DFT results

Task: estimate the DFT (PBE) result for Sn2Ge2SeTe3 [Cm].
Answer: formation energy -0.21 eV/atom

Task: estimate the DFT (LDA) result for Hf3Ge [Pm-3n].
Answer: density of states within about 0.2 eV of the Fermi level 1.200 states/eV per atom